Simulation summary

Au3NbTe4 (space group P-43m), substitutional As impurity at the Te site, 1 in every 16 substituted by r²SCAN → calculated max. energy gap near EF 1.057 eV, calculated E_gap (HOMO-LUMO) 0.000 eV